First-principles data

According to DFT-r2SCAN, Mg2HgZnTe2Se2 (space group Pmm2) has an average distance from Se to its 4 nearest neighbors of 2.609 Å.

At the DFT-HSE06 level, AgCuGa₂Se₂Te₂ (space group C2) shows an average distance from Se to its 4 nearest neighbors of 2.522 Å.

At the DFT-HSE06 level, Li₂SiSe₃ (space group Cc) shows an average distance from Se to its 4 nearest neighbors of 2.478 Å.

At the DFT-PBEsol level, Mg₂Cd₃Se₂S₃ (space group Cm) shows an average distance from Se to its 4 nearest neighbors of 2.598 Å and an average distance from S to its 4 nearest neighbors of 2.499 Å.

According to DFT-r2SCAN, Mg4Cd2TeSe5 (space group P1) has an average distance from Se to its 4 nearest neighbors of 2.612 Å.

According to DFT-r2SCAN, Ag₃NbS₂TeSe (space group Cm) has an average distance from Se to its 4 nearest neighbors of 2.601 Å and an average distance from Te to its 4 nearest neighbors of 2.746 Å.

According to DFT-r2SCAN, Ag₂LiAsTe₂Se₂ (space group C2) has an average distance from Se to its 4 nearest neighbors of 2.568 Å and an average distance from Te to its 4 nearest neighbors of 2.714 Å.

According to DFT-r2SCAN, Mg₂CdZnSe₃S (space group Cm) has an average distance from Se to its 4 nearest neighbors of 2.557 Å and an average distance from S to its 4 nearest neighbors of 2.478 Å.

According to r²SCAN+D3(BJ), SiSeSF₅ (space group Cm) has an average distance from Se to its 4 nearest neighbors of 2.424 Å and an average distance from S to its 4 nearest neighbors of 2.470 Å.